Simulation summary

Ag4Zn4Al (I4/mmm) by r2SCAN => ΔH_f -0.02 eV per atom
Ti6RuSb2 (P-62m) by r2SCAN => Ti 3d orbital occupancy per atom 3.0, barycentre of the filled part of the Ti 3d band referenced to the Fermi energy -1.52 eV, Ru 4d orbital occupancy per atom 7.3, barycentre of the filled part of the Ru 4d band referenced to the Fermi energy -2.88 eV, Sb 5s orbital occupancy per atom 1.5, barycentre of the filled part of the Sb 5s band referenced to the Fermi energy -10.47 eV
Mg6NiFeO8 (Pmmm) by r2SCAN+U => electron effective mass m* 2.60 m0
Ni5PdSbTe2 (I4mm) by r2SCAN => B_0 110 GPa